{"formula": "Sc3PtC4", "sg": "Immm", "xc": "DFT (r2SCAN)", "field gradient Vzz (Pt) [×10²¹ V/m²]": 2.77, "field gradient's asymmetry (Pt)": 0.58, "field gradient's asymmetry (C)": 0.13}
{"formula": "K2Hg2Br5", "sg": "C2/m", "xc": "r2SCAN+rVV10", "field gradient Vzz (Hg) [×10²¹ V/m²]": 23.2, "field gradient's asymmetry (Hg)": 0.54}
{"formula": "Mg4PtSn3", "sg": "P4/mmm", "xc": "DFT (r2SCAN)", "field gradient Vzz (Pt) [×10²¹ V/m²]": 7.40, "field gradient's asymmetry (Pt)": 0.00}
{"formula": "CsNaHgSe", "sg": "P4/nmm", "xc": "r2SCAN+rVV10", "field gradient Vzz (Hg) [×10²¹ V/m²]": 7.57, "field gradient's asymmetry (Hg)": 0.00, "quadrupole coupling size (Hg) [MHz]": 70.8, "highest NQR line (Hg) [MHz]": 35.4}
{"formula": "U2PtCu3Si4", "sg": "P-4m2", "xc": "DFT (r2SCAN)", "field gradient Vzz (Pt) [×10²¹ V/m²]": -13.4, "field gradient's asymmetry (Pt)": 0.00}
{"formula": "CoNiPt", "sg": "P21/m", "xc": "DFT (r2SCAN)", "field gradient Vzz (Pt) [×10²¹ V/m²]": -5.94, "field gradient's asymmetry (Pt)": 0.72}
{"formula": "BaIrGa", "sg": "P4/nmm", "xc": "r2SCAN+rVV10", "field gradient Vzz (Ir) [×10²¹ V/m²]": 26.6, "field gradient's asymmetry (Ir)": 0.00}
{"formula": "TiPtBi", "sg": "R-3m", "xc": "r2SCAN+rVV10", "field gradient Vzz (Pt) [×10²¹ V/m²]": 32.4, "field gradient's asymmetry (Pt)": 0.00}
{"formula": "CsLuHgTe3", "sg": "Cmcm", "xc": "r2SCAN+rVV10", "field gradient Vzz (Hg) [×10²¹ V/m²]": -13.0, "field gradient's asymmetry (Hg)": 0.67, "quadrupole coupling size (Hg) [MHz]": 121, "highest NQR line (Hg) [MHz]": 65.1}
{"formula": "YMg5Ir", "sg": "Cmcm", "xc": "DFT (r2SCAN)", "field gradient Vzz (Ir) [×10²¹ V/m²]": -10.6, "field gradient's asymmetry (Ir)": 0.99, "quadrupole coupling size (Ir) [MHz]": 209, "highest NQR line (Ir) [MHz]": 121}
{"formula": "SrScAu2Ga2", "sg": "P-3m1", "xc": "DFT (r2SCAN)", "field gradient Vzz (Au) [×10²¹ V/m²]": 29.7, "field gradient's asymmetry (Au)": 0.00, "quadrupole coupling size (Au) [MHz]": 393, "highest NQR line (Au) [MHz]": 196}
{"formula": "Y3Au2In9", "sg": "Immm", "xc": "DFT (r2SCAN)", "field gradient Vzz (Au) [×10²¹ V/m²]": 4.97, "field gradient's asymmetry (Au)": 0.86, "quadrupole coupling size (Au) [MHz]": 65.7, "highest NQR line (Au) [MHz]": 36.7}
{"formula": "YPtAl5", "sg": "P4/mmm", "xc": "DFT (r2SCAN)", "field gradient Vzz (Pt) [×10²¹ V/m²]": 4.93, "field gradient's asymmetry (Pt)": 0.00}
{"formula": "ZrOsSi", "sg": "Pnma", "xc": "DFT (r2SCAN)", "field gradient Vzz (Os) [×10²¹ V/m²]": -11.6, "field gradient's asymmetry (Os)": 0.83}
{"formula": "NiPtTe3", "sg": "R-3m", "xc": "r2SCAN+rVV10", "field gradient Vzz (Pt) [×10²¹ V/m²]": 9.75, "field gradient's asymmetry (Pt)": 0.00}
{"formula": "Sr6PtN", "sg": "C2/m", "xc": "r2SCAN+rVV10", "field gradient Vzz (N) [×10²¹ V/m²]": -0.38, "field gradient's asymmetry (N)": 0.12, "quadrupole coupling size (N) [MHz]": 0.186, "highest NQR line (N) [MHz]": 0.146}
{"formula": "Sr2Au4In2Al", "sg": "I4/mmm", "xc": "DFT (r2SCAN)", "field gradient Vzz (Au) [×10²¹ V/m²]": -20.9, "field gradient's asymmetry (Au)": 0.33, "quadrupole coupling size (Au) [MHz]": 276, "highest NQR line (Au) [MHz]": 141}
{"formula": "LaAuAl", "sg": "Pnma", "xc": "DFT (r2SCAN)", "field gradient Vzz (Au) [×10²¹ V/m²]": 8.72, "field gradient's asymmetry (Au)": 0.70}
{"formula": "Nb2AuSn", "sg": "P4/mmm", "xc": "DFT (r2SCAN)", "field gradient Vzz (Au) [×10²¹ V/m²]": -26.7, "field gradient's asymmetry (Au)": 0.00}
{"formula": "CaRuIrP2", "sg": "I-4m2", "xc": "DFT (r2SCAN)", "field gradient Vzz (Ru) [×10²¹ V/m²]": -2.43}
{"formula": "Y2MnIr3", "sg": "P63/mmc", "xc": "DFT (r2SCAN)", "field gradient Vzz (Ir) [×10²¹ V/m²]": -23.3, "field gradient's asymmetry (Ir)": 0.74, "quadrupole coupling size (Ir) [MHz]": 460, "highest NQR line (Ir) [MHz]": 250}
{"formula": "HfZr2Ir2PdAl3", "sg": "Amm2", "xc": "DFT (r2SCAN)", "field gradient Vzz (Hf) [×10²¹ V/m²]": 18.0, "quadrupole coupling size (Hf) [MHz]": 1466, "highest NQR line (Hf) [MHz]": 314}
{"formula": "K2Ir(IO3)6", "sg": "R-3", "xc": "DFT (r2SCAN)", "field gradient Vzz (Ir) [×10²¹ V/m²]": 35.0, "field gradient's asymmetry (Ir)": 0.00}
{"formula": "Pd3Au2Zn4", "sg": "C2/m", "xc": "DFT (r2SCAN)", "field gradient Vzz (Au) [×10²¹ V/m²]": 12.9, "field gradient's asymmetry (Au)": 0.28, "quadrupole coupling size (Au) [MHz]": 171, "highest NQR line (Au) [MHz]": 86.6}